Simulation summary

We ran r2SCAN+rVV10 on the reaction Si-H + H2 → Si-H + H2 of one molecule with one Si-H bond in hydrogenated amorphous silicon carbon nitride (SiCN:H) with 39 at.% H (model composition Si₃₆N₂₂C₂₈H₅₄) (at one 1.48 Å bond picked for a low transition state, with the attacked Si bonded to 1 H and 3 C, and the leaving H to 1 Si, with the molecule beside it, before it reacts) (remark: the glass is a bond-switching model) and found that its r(Si_attacked–H_leaving) is 1.47 Å, its d(Si–H) between the attacked atom and the attacking atom from the molecule is 3.66 Å, its H···H distance (attacking atom of the molecule to transferred atom) is 0.74 Å and its interatomic distance from the departing H to the transferring H is 1.91 Å.
We ran DFT-LDA on layered hexagonal AlN doped with 16.7 cat% Y, held flat (film constrained in plane to the (0001) net of the wurtzite phase, equibiaxial strain 0%, alloy modeled by one Al₄₀Y₈N₄₈ SQS) (remark: not checked against measurements) and found that its relative energy (wurtzite film = 0) is 364.3 meV per formula unit.
We ran r2SCAN meta-GGA on O_i in a-In-Ga-O (In:Ga = 1:1) (charge 0, as a peroxide ion, with O bonded to Ga at 1.91 Å, In at 2.34 Å, and O bonded to In at 2.13 Å, In at 2.28 Å) (remark: a learned potential made the glass) and found that its O–O bond length is 1.488 Å, its highest harmonic frequency from a partial Hessian of the defect atoms only is 871 cm-1 and its Bader charge averaged over those O atoms is -0.71 e.
We ran HSE06-D3(BJ)//r2SCAN+rVV10 on the reaction H2(g) → H* + H* (dissociative adsorption; H goes to the N rest atom and H to the Ga adatom) at an adatom and the nearest rest atom (bare Ga and bare N) on clean GaN(000-1)-2×2 with Ga adatoms (1.05 nm² cell) (remark: not checked against measurements) and found that its adsorption energy before reaction (negative if bound) is -0.14 eV and its reaction energy ΔE, separated reactants → product is -3.08 eV.
We ran RPBE-D3//r2SCAN+rVV10 on atomic H adsorbed on a free monolayer of MoS2, with one top S in 16 missing (surface coverage 0.72 /nm²) (remark: not checked against measurements) and found that its adsorption energy, defined as E(adsorbate/surface) − E(surface) − E(free adsorbate) is -2.51 eV and its E(adsorbate/surface) − E(surface) − ½E(H₂) is -0.23 eV.
When a t-HfO₂ (101) slab in vacuum (P42/nmc, 6 cation layers) (indexed on a 3.6 × 3.6 × 5.2 Å cell, bare, doped with 1 Si for Hf per 45 Å² cell, dopants in the outermost cation layer) is calculated with one-shot HSE06 on r2SCAN+rVV10 orbitals and geometries (remark: the same calculation in r2SCAN+rVV10 missed its lab check; the doped film is only metastable), the energy change on moving Si from the middle of the film to this site (negative if favorable) is -0.451 eV per Si.
When Y_{Li} in ferroelectric lithium niobate (R3c, rhombohedral) is calculated with HSE06 hybrid DFT (remark: the host's gap is unsure), the (+2/+1) defect level above the top of the valence band is 4.54 eV and the (+2/+1) defect level below the bottom of the conduction band is 0.69 eV.
We ran PBE0-D3(BJ) on r2SCAN+rVV10 geometries on the reaction P=O + NH3 → P(NH2)-OH of one molecule with one P=O bond in borophosphosilicate glass with three B and two P to 14 Si (modelled as Si28B6P4O75) (at one 1.45 Å bond picked for a low transition state, with the attacked P bonded to O at 1.45, O at 1.56, O at 1.57 and O at 1.58 Å, and the double bond's O to P at 1.45 Å, the 2nd of 2 such) (remark: the same calculation in r2SCAN+rVV10 missed its lab check on reaction energies; the glass is a bond-switching model) and found that its reaction energy relative to the gas-phase molecule and the pristine glass (negative = exothermic) is 0.36 eV.
When rutile TiO₂ with 2 Ti replaced by Al and 1 oxygen vacancy in a supercell of 12 formula units (zero-stress geometry in Pm, lowest-energy atomic arrangement found, directions of the perfect rutile cell, taking a ≤ b) is calculated with DFT-LDA (remark: not checked against measurements; undoped rutile TiO2 comes out much too soft; includes local shifts around the defects), the average Ti polar off-centering along a is 0.001 Å, the average polar shift of Ti in the b direction is 0.001 Å and the mean polar displacement Δ_Ti along c is 0.014 Å.
When an O atom (bonded to 1 Ga and 2 Zn at 1.85 to 1.99 Å) in amorphous In-Ga-Zn oxide (In:Ga:Zn = 5:1:6) (defect-free, quenched sample 2) is calculated with r2SCAN meta-GGA (remark: such values missed their lab check; a learned potential made the glass; the sign means little, as η is near 1), the ¹⁷O quadrupolar coupling constant C_Q is 2.29 MHz and the electric field gradient asymmetry parameter is 0.98.
We ran a mean-field microkinetic model on RPBE//rev-vdW-DF2 (worse than guessing on published processes) on thermal ALD of Ru on Ru(0001) from Ru(2,3-dimethylbutadiene)(CO)₃, followed by H₂ (doses: 10 Pa for 2 s then 100 Pa for 10 s, with 5 s purges, dmbd: 2,3-dimethylbutadiene) (remark: this model missed its lab check; the model has no sink for the precursor's carbon, so any that stays limits growth; no growth of Ru, with solid C favoured; that may be false, as this functional puts deposition too far uphill) and found that its net per-cycle Ru growth at 100 °C is 0.00 atoms/nm² and its net per-cycle Ru growth at 200 °C is 0.11 atoms/nm².
We ran RPBE on rescaled r2SCAN geometries on Iᵢ in Al₃Sc (scandium trialuminide) (Pm3̄m, cubic) (most stable site, I takes a site of Al and pushes that atom out, I next to 10 Al and 4 Sc, host Al displaced off the lattice sites, I taken from HI with release of H2) (remark: not checked against measurements; the small cell strains the interstitial, raising its energy) and found that its E_sol (no ZPE) is 5.44 eV and its impurity solution energy after r2SCAN zero-point correction is 5.46 eV.
When the aqueous half-reaction [MoO(OH)2(H2O)3]⁺ + H⁺ + e⁻ ⇌ [Mo(OH)3(H2O)3]⁺ is calculated with r2SCAN-D4/SMD//B3LYP-D4 with 12 explicit outer waters (remark: the method's mean absolute error on like measurements is 0.30 V), the standard electrode potential relative to the standard hydrogen electrode (SHE) is -0.36 V.
When interstitial Ga in InGaZnO4 (P2/m) (with its cations ordered, net spin 0 μB at charge +3 and 1 μB at charge +2, in a metastable form at charge +3) is calculated with r2SCAN meta-GGA (remark: the same atoms are lower as another defect; one charge is never the lowest (negative U); such values missed their lab check), the relaxation energy in charge state +3, from the equilibrium geometry of charge state +2 is 0.83 eV, the dimensionless Huang–Rhys coupling constant S for the defect relaxing in charge state +3 from its charge +2 geometry is 22, the effective harmonic phonon energy of the q = +3 potential energy curve in the +3/+2 configuration coordinate diagram is 31 meV, the effective harmonic phonon energy of the q = +2 potential energy curve in the +3/+2 configuration coordinate diagram is 26 meV and the full width at half maximum of the emission band at 0 K for hole capture at charge +2 is 0.47 eV.
When the Mn(CO)₃⁺ + I + 2e⁻ channel in electron ionization of gaseous MnI(CO)₃ is calculated with ωB97M-V//ωB97X-D3(BJ) (remark: not checked against measurements; far from the other functionals; a ground state's spin is unsure), the thermodynamic threshold energy at 0 K is 9.09 eV.
When a C atom (bonded to 3 H and C) of intact adsorbed EtSH on beta-Si₃N₄ (0001) (clean surface) (at a coverage of 0.67/nm²) is calculated with r2SCAN ΔSCF on r2SCAN+rVV10 geometries (remark: its lab check passed, but had no case like this; the surface is metastable, as it has a lower form; at best metastable, as a reacted form is lower), the C 1s BE (vs. E_vac of the adsorbate-free surface, one-point calibration to experiment) is 290.94 eV.
We ran optB88-vdW//rev-vdW-DF2 on cleavage of iodine from surface-bound MoI₄, with MoI₃ and I both staying adsorbed, on Mo₃Si(110) terminated by silicon (remark: the same calculation in rev-vdW-DF2 missed its lab check; it probably has a faster way to split) and found that its forward activation barrier from the adsorbed reactant is 0.27 eV and its transition-state level on the energy profile, with the gas-phase reactant as zero is -3.67 eV.
When (cyclopentadienyl)tris(dimethylamido)hafnium adsorbed on a full inhibitor layer of hexanethiol (bound by HexSH + OH* → C6H13S* + H2O; 4.2 per nm²), less one molecule per cell, on amorphous HfO₂ with 6.7 OH per 100 Å² of surface (A = 1.19 nm², P = 10 Pa) is calculated with transition-state theory on r2SCAN+rVV10 (remark: not checked against measurements; one patch of a glass that a learned potential made; the reference layer relaxed to a lower form; with estimated vibrations), the log10 of the equilibrium fractional coverage by the intact molecule at 250 °C, ignoring reactions is -7.4.
When the first intermediate in the aqueous cleavage of the B-O bond of B(OH)2-OPO(OH)2 (a cluster model of borophosphosilicate glass) by acid hydrolysis with H3O⁺ (3 further explicit waters, etchant at 1 mol/L, associative path; at this point: adduct) is calculated with B3LYP-D4/C-PCM, the B-O bond distance (bond to the leaving group) is 1.491 Å.
We ran ωB97M-V//ωB97X-D3(BJ) on the gas-phase dissociative ionization e⁻ + Mo(NtBu)(OH)2 → Mo(OH)2 + NtBu⁺ (rearranged) + 2 e⁻ (remark: not checked against measurements; a ground state's spin is unsure) and found that its thermodynamic threshold energy at 0 K is 10.74 eV.
We ran optB86b-vdW on single-layer SnSe₂ stacked on polar single-layer In₂S₃ with the α-In₂Se₃ structure (commensurate 1×1/1×1 heterobilayer, strain applied to the polar layer, whose dipole points at SnSe₂ on its 4-fold coordinated face) (remark: not checked against measurements) and found that its valence band edge referenced to the upper vacuum level is -5.664 eV and its vacuum-aligned CBM (top-side vacuum reference) is -5.380 eV.
When the aqueous conversion of [MoO3(C3H2O4)(H2O)]²⁻ (distorted octahedral, singlet, ligand bound by 2 carboxyl O) to [MoO3(C3H2O4)(H2O)]²⁻ (octahedral, singlet, ligand bound by 2 carboxyl O) (ligand, in any protonation state: malonate) is calculated with ωB97M-V/SMD//B3LYP-D4 with no outer waters (remark: not checked against measurements), the standard-state Gibbs free energy change (25 °C) is 5.3 kJ/mol.
We ran PW6B95-D3(BJ)//ωB97X-D3(BJ) on the gas-phase reaction HfCpCl3 + HOSiH2OSiH2OH → Hf(OSiH2OSiH2OH)CpCl2 + HCl (path: proton relay through the neighboring OH; second reactant: a molecular model of a pair of neighbouring silanols; surface modeled: silica) (remark: not checked against measurements; the direct proton transfer may be lower) and found that its activation enthalpy at 298 K relative to the separated reactants on the singlet surface is 0.2 kJ/mol.
When the reaction AlH(CH3)2* → AlH(CH3)* + CH3* on Al/Ir-terminated IrAl(110) is calculated with harmonic transition-state theory on optB88-vdW//rev-vdW-DF2 (remark: the same calculation in rev-vdW-DF2 missed its lab check on barriers; a bond is so stretched that an adsorbate may be little more than its pieces; it probably has a faster way to split), the log10 kf(200 °C) in s⁻¹ is 7.4, the log10 kf(300 °C) in s⁻¹ is 8.1, the log10 kf(400 °C) in s⁻¹ is 8.7 and the lg(k_rev/s⁻¹) at 300 °C, site-normalised, unit coverages is 5.7.